Calculated properties

crystal, space group, case, method, remark, result
clean C54-TiSi2(001), -, "N atom (bonded to 2 C and Ti; one of 2 alike) of intact adsorbed Ti(NMe2)4, 0.64 nm⁻² coverage", r²SCAN on r²SCAN+rVV10 geometries, "the thin slab distorts; the surface is metastable, as it has a lower form; partly dissociated, with a bond stretched by over 18%", "Bader charge of N (ground state) -1.21 e; Bader charge of N (with the core hole, counting its charge) -1.17 e; adsorbate's gain of Bader electrons with the core hole (which overstates the charge transfer) 0.68"
amorphous InGaZnO_x (In/Ga/Zn molar ratio 1/2/1), -, "O atom (bonded to 1 In, 1 Ga and 2 Zn at 1.92 to 2.19 Å), pristine, quenched model 5", LAK on r²SCAN geometries, such values missed their lab check; a learned potential made the glass, quadrupole coupling C_Q of ¹⁷O 1.27 MHz
"thermal ALD of CoSi on Co/Si-terminated CoSi(100) from Co(CO)3(NO), then SiH3Cl", -, "doses: 10 Pa for 2 s then 100 Pa for 10 s, with 5 s purges", a mean-field microkinetic model on optB88-vdW//rev-vdW-DF2 (worse than guessing on published processes), "this model missed its lab check; growth from the precursor alone may be false; the model has no sink for the precursor's carbon, so any that stays limits growth; some by-products' volatility is assumed; saturation is unsure, as dense layers rebuild the surface; self-limited growth, off the film's composition, with solid SiO2 favoured; the precursor alone deposits more if its residues can form a compound", net Co growth per cycle (300 °C) 1.5 atoms/nm²; net Si growth per cycle (300 °C) 3.0 atoms/nm²
hydroxylated (101) face of α-cristobalite SiO2 with 4.9 OH nm⁻² present as single silanols, -, "band of the torsion of OH bonded to Si (one mode per cell) at the reacting site before the step Hf-O-H* + TiCl4 → Hf-O-TiCl3* + HCl (earlier: HfCl4 binds at O-H and loses Cl as HCl, then H2O replaces the grafted group's Cl with OH, releasing HCl (three times)), 1.6 nm² surface cell", r²SCAN+rVV10, such values missed their lab check in r2SCAN+rVV10, harmonic wavenumber 814 cm-1
reaction Al(Me-amd)Cl2* → Al(Me-amd)Cl* + Cl* on Al-terminated Ni2Al3(10-11), -, "Me-amd: N,N'-dimethylacetamidinate", harmonic transition-state theory on optB88-vdW//rev-vdW-DF2, "the same calculation in rev-vdW-DF2 missed its lab check on barriers; the barrier may be far too high, as the path may not begin at the reactant's lowest pose", "log10 of the forward rate constant in s⁻¹ (200 °C) 7.9; log10 of the forward rate constant in s⁻¹ (300 °C) 9.0; log10 of the forward rate constant in s⁻¹ (400 °C) 9.8; log10 of the backward rate constant in s⁻¹ (300 °C, per site at unit coverages) 5.0; log10 of the reaction probability per collision from the gas (300 °C) 0.0"
amorphous In-Ga oxide (In:Ga = 2:1), -, "In atom (bonded to 5 O at 2.03 to 2.18 Å), defect-free, quenched sample 5", r²SCAN with semicore states, "such values missed their lab check, which had only other elements; a learned potential made the glass", quadrupole coupling C_Q of ¹¹⁵In -180 MHz
h-BN, P63/mmc, "Si on B's site next to a vacancy of N, at the measured lattice, charge +1, spin 1/2, about C2 symmetry", PBEsol on HSE06 geometries, -, net spin on all the B atoms 0.63 electrons; net spin on all the N atoms 0.18 electrons; net spin on all the Si atoms 0.19 electrons
gaseous TeMePh, -, name: methyl(phenyl)tellurium, ωB97M-V//ωB97X-D3(BJ), -, Te 5p share of the orbital emptied by vertical ionization 78 %; C 2p share of the orbital emptied by vertical ionization 19 %; root-mean-square radius of the orbital emptied by vertical ionization 2.2 Å
adsorbed HCHO on Me-amd-precovered (2.5 nm⁻²) Ir(111), -, "1.61 nm² cell, Me-amd: N,N'-dimethylacetamidinate", rev-vdW-DF2, -, shortest bond from adsorbate C to surface Ir 2.13 Å; shortest bond from adsorbate O to surface Ir 2.03 Å; longest C-H bond length within the adsorbate 1.11 Å; C-O bond length within the adsorbate 1.40 Å
"NH2-, OH- and NH-terminated amorphous Si2N2O (1.7, 3.4 and 3.4 per nm², respectively)", -, "O atom (bonded to C, and to Si of the surface; accepting an H bond from O) of intact adsorbed butanal, 0.85 nm⁻² coverage", r²SCAN+rVV10, "one small patch, and a learned potential made the glass; the surface is metastable, as it has a lower form", bond length O-C 1.42 Å; bond length O-Si (to the surface) 1.70 Å; hydrogen-bond length from H to its acceptor (accepted from O) 1.94 Å; height above the adsorbate-free surface's top heavy atom -0.4 Å
amorphous In-Zn oxide (In:Zn = 1:1), -, "In atom (neighbours O at 2.16, 2.21, 2.23, 2.25 and 2.32 Å; H at 1.80 Å; nearest metal Zn at 2.98 Å; 1.8 Å from the defect) at interstitial H (charge -1; as H on metal; nearest metals In at 1.8 Å, In at 2.7 Å, Zn at 2.9 Å, In at 2.9 Å and Zn at 3.5 Å)", HSE06 ΔSCF on r²SCAN geometries, "not checked against measurements; a learned potential made the glass; the structure isn't a minimum in HSE06; usually not the lowest form at this charge; without the cell's charged background, about 0.2 eV higher per unit of positive charge", core-level In 3d binding-energy shift (relative to its element's mean in the defect-free film) -0.41 eV
Ti2AlC, P63/mmc, "interstitial F, under 1 bar of F2, if no compound forms", PBEsol on rescaled r²SCAN geometries, "not checked against measurements; beyond the dilute limit, so only a formal value", log10 of the solubility in F atoms per host atom (100 °C) 35.8; log10 of the solubility in F atoms per host atom (400 °C) 18.0; log10 of the solubility in F atoms per host atom (800 °C) 9.8
Rh(C2H4)2(acetylacetonate) adsorbed on the Rh(111) surface pre-covered by 11.4 Al atoms per nm², -, "1.57 nm² cell, acac: acetylacetonate", rev-vdW-DF2, the surface itself rearranges; it may split as it lands; the layer has a lower arrangement that the search missed; the search may have missed a lower arrangement of the layer, shortest bond from adsorbate Rh to surface Al 2.51 Å; shortest bond from adsorbate C to surface Al 1.99 Å; shortest bond from adsorbate O to surface Al 1.83 Å; longest Rh-C bond length within the adsorbate 2.22 Å; longest C-C bond length within the adsorbate 1.53 Å; longest C-O bond length within the adsorbate 1.50 Å
rutile MgF2, "P42/mnm, No. 136", rhodium on the magnesium site (Rh_Mg), DD-RSH-CAM, -, emission width at 300 K (hole capture at charge 0) 1.01 eV
perovskite-type LaLuO3, -, "biaxially strained (110) film, ε = +2%, Pnma structure, a_pc ≤ b_pc, single domain, clamped (constant strain), T = 0 K", LDA, not checked against measurements, mean static permittivity 29.4; static permittivity normal to the film 28.3; static permittivity along a 26.6; static permittivity along b 26.6; static permittivity along c 34.8
"aqueous conversion of [Zn(C6H8N3O2)(H2O)3]⁺ (octahedral, singlet, ligand bound by 1 amine N, 1 carboxyl O and 1 ring N, protonated at ring N) to [Zn(C6H8N3O2)(H2O)]⁺ (tetrahedral, singlet, ligand bound by 1 amine N, 1 carboxyl O and 1 ring N, protonated at ring N)", -, "balanced by liquid water; ligand, in any protonation state: L-histidinate", PBE0-D3(BJ)/SMD//B3LYP-D4 with no outer waters, not checked against measurements, standard Gibbs energy change at 25 °C 12.0 kJ/mol
TiN, Fm-3m, Ga on Ti's site, RPBE on r²SCAN geometries, not checked against measurements, solution energy (against bulk Ga and bulk Ti) 4.22 eV
one O adatom on adsorbate-free anatase TiO2(101), -, -, r²SCAN+rVV10, not checked against measurements, adsorption energy from the free atom (negative if bound) -2.148 eV
O vacancy with added H near the amorphous Al2O3/amorphous SiO2 interface, -, "in the amorphous SiO2, 0.5 Å away from interface 1", HSE06, one site in one model; the defect moves or rebonds away from this site; includes a wider rearrangement of the stack; not checked against measurements, binding energy (positive if bound) relative to interstitial H 4.3 Å into the amorphous SiO2 (Fermi level at the CBM of amorphous Al2O3) 0.64 eV
"silicon oxycarbide (amorphous, 9 at% C, 0 at% H, model formula Si42C10O64)", -, "reaction Si-O + CH3OH → Si-OCH3 + H-O of one molecule with one Si-O bond, activated complex for one scissile bond (1.67 Å, chosen for a low TS), attacked Si center bound to 4 O, leaving-group O to 2 Si at 133° to the scissile bond", r²SCAN+rVV10, the glass is a bond-switching model, imaginary wavenumber with the rest of the glass held still 496 cm-1; distance from the attacked Si to the leaving O 2.07 Å; distance from the attacked Si to the molecule's O 1.75 Å; distance from the molecule's O to the transferred H 1.08 Å; distance from the leaving O to the transferred H 1.39 Å
amorphous InGaZnO_x (In/Ga/Zn molar ratio 4/1/1), -, "O atom (bonded to 4 In at 2.01 to 2.55 Å), pristine, quenched model 7", r²SCAN with semicore states, such values missed their lab check; a learned potential made the glass, quadrupole coupling C_Q of ¹⁷O 3.72 MHz
Rh1 Si1, "P213, No. 198", "B20 structure, (001)[100] slip system sheared, remaining stresses relaxed", r2SCAN, this method missed its lab check, ideal shear strength (first peak of the true stress) 12.7 GPa; ratio of the ideal strength to the shear modulus 0.124
the reaction MoHCp(CO)3* → MoHCp(CO)2* + CO* on Mo(110) precovered with 11.4 H per nm², -, 1.75 nm² cell, harmonic transition-state theory on RPBE//rev-vdW-DF2, "the saddle has no imaginary mode on a rigid slab; DFT didn't follow the whole path; the saddle is mainly another motion than the bond's breaking; may be too fast, as any rise to the separated fragments isn't counted", "log10 of the reaction probability per collision from the gas (300 °C, if the layer doesn't block it) 0.0"
amorphous GaZnO_x (Ga/Zn = 1/1), -, "Ga atom (bonded to 4 O; 3.85 Å from the defect) at interstitial H (charge -1; as H on metal; nearest metals Zn at 1.6 Å, Zn at 1.8 Å, Ga at 3.1 Å, Ga at 3.1 Å and Zn at 3.3 Å)", HSE06 on r²SCAN geometries, "such values missed their lab check; a learned potential made the glass; usually not the lowest form at this charge; the sign means little, as η is near 1", quadrupole coupling C_Q of ⁷¹Ga -7.6 MHz